Task: estimate the HSE06 hybrid DFT result for a Mo-site Zr next to a S-site O in an unsupported 2H-MoS$_2$ monolayer (remark: such sites, shapes and spins missed their lab check).
Answer: Bader net charge on zirconium in charge state 0 2.03 e, shortest O–Mo bond length, charge state 0 2.02 Å, Bader net charge on oxygen in charge state 0 -1.14 e, total magnetic moment (spin only) in charge state -1 1 μB, shortest Zr–O bond length, charge state -1 2.07 Å and Bader net charge on zirconium in charge state -1 2.01 e

Task: estimate the r2SCAN+rVV10 result for a top Zr atom (originally bonded to 6 F) carrying 2 tfac (the surface has 2 F fewer; tfac = trifluoroacetylacetonate) on (100) surface of β-ZrF$_4$ (1.54 nm² cell) (remark: a state may be metastable; crowded by its periodic images).
Answer: net Bader charge on the Zr atom 2.87 e, total Bader charge of the ligands -1.20 e, outward shift of the Zr atom 0.09 Å, shortest zirconium–surface bond length 2.10 Å and N$_b$(Zr–surface), remaining 5